DFT results

rev-vdW-DF2//r²SCAN+rVV10 gives 4.6 S-for-O substitutions per nm² on initially bare bixbyite Y2O3(111) (1.94 nm² cell) (remark: a rebuilt layer, which a real surface needn't reach) a surface-modification-induced change in vacuum level relative to the electrostatic potential at the slab center of 1.75 eV.
DD-RSH-CAM predicts that an Ag_Ga center in zinc blende GaP (remark: a further charge may be stable) has a maximum stable charge state, q_max of 0.00 e and a lowest stable defect charge state of -2 e.
DD-r²SCAN predicts that a Mg_Ge center in alpha-quartz GeO2 (in its lowest form at each charge) (remark: a doubtful state; not checked against measurements) has a relaxation volume in charge state 0 of -7.2 Å3, a slope of the defect formation energy versus biaxial strain in the (001) plane (tensile positive) for charge state 0 of 71 meV/%, a strain sensitivity of the defect formation energy under [100] uniaxial tensile stress, signed minimum over orientations (q = 0) of -49 meV/% and a dE_f/dε for uniaxial stress ∥ [100] (ε > 0 in tension, q = 0, max. over orientations) of 121 meV/%.
DD-PBE0 on HSE06 geometries predicts that the La_Al-Y_Al complex in sapphire (Al2O3) (charge -1, spin 1/2, about C1 symmetry, nucleus: Y with 7 O at 2.08 to 3.04 Å, part of the defect and with the most spin) (remark: hardly checked against measurements for such a metal; the orbital term is left out, and may be large; the isotropic part lacks core polarization) has a ⁸⁹Y isotropic hyperfine coupling constant of -88.8 MHz and an axial component b of the ⁸⁹Y hyperfine tensor (where A∥ = a + 2b) of -7.63 MHz.